Simulation summary

Crystal; Symmetry; Functional; Shear modulus [GPa]; Young's modulus [GPa]; expt.
Co4ZnGa11; P2/m; r2SCAN; 67; 168; -
MgMnN2; R-3m; r2SCAN; 173; 411; -
gallium orthovanadate; Cmcm; r2SCAN; 64; 160; -
HgZnSi2P4; I-4; r2SCAN; 52; 130; -
BaCuSiTe3; Pc; r2SCAN+rVV10; 15; 37; -
C49 titanium disilicide; -; r2SCAN; 116; 270; "TiSi2 (C49, Cmcm): Young's modulus 142 GPa (film, wafer curvature); TiSi2 (Fddd): shear modulus 115 GPa"
bismuth orthosilicate; I-43d; r2SCAN+rVV10; 58; 137; -
B33 ZrPd; -; r2SCAN; 37; 103; -
RbMn2Te4; P2/m; r2SCAN; 9; 23; -
calcite-type vanadium(III) borate; -; r2SCAN; 94; 244; -
manganese(IV) selenite; P21/c; r2SCAN+U; 29; 70; -
SnGe; F-43m; r2SCAN; 36; 88; -